First-principles data

Q: What does ωB97M-V//ωB97X-D3(BJ) give for gaseous (CH3)2SiOSi(CH3)2OSi(CH3)3 (remark: not checked against measurements)?
A: The adiabatic electron affinity (the anion is rearranged) is 1.13 eV.

Q: What does r2SCAN-D4//ωB97X-D3(BJ) give for gaseous AsH2(NMe2) (name: (dimethylamino)arsine) (remark: not checked against measurements; the ion is at best metastable)?
A: The adiabatic electron affinity is -0.46 eV and the anion vertical detachment energy is 0.49 eV.

Q: What does PBE0-D3(BJ)//ωB97X-D3(BJ) give for gaseous SiF2 (name: silicon difluoride) (remark: this method's mean absolute error is over its lab check's limit)?
A: The adiabatic electron affinity is 0.45 eV.

Q: What does r2SCAN-D4//ωB97X-D3(BJ) give for gaseous SiMeCl2 (name: dichloro(methyl)silicon) (remark: this method's mean absolute error is over its lab check's limit)?
A: The adiabatic electron affinity is 1.97 eV.